DFT results

## bare CoSi₂(111) slab whose topmost trilayer is Si–Co–Si, N atom (bonded to 2 C and Ti) of intact adsorbed Ti(NMe2)4, adsorption density 0.91 nm⁻²
r2SCAN ΔSCF on r2SCAN+rVV10 geometries results
remark: not checked against measurements
initial-state part of the N 1s shift (relative to N bonded to 2 C and Ti in gaseous Ti(NMe2)4, after adding the adsorbate-free surface's work function): 2.35 eV

## the reaction MoO(HCl)(NH)Cl3* → MoO(NH)Cl3* + HCl* on Mo/N-terminated β-Mo2N(001)
harmonic transition-state theory on RPBE//rev-vdW-DF2 results
remark: no saddle, as the path falls straight to the products
log10 of the forward rate coefficient in s⁻¹ at 200 °C: 13.0
log10 of the forward rate coefficient in s⁻¹ at 300 °C: 13.1
log10 of the forward rate coefficient in s⁻¹ at 400 °C: 13.1
log10 of the reverse rate constant in s⁻¹ at 300 °C, per site at unit coverages: 0.1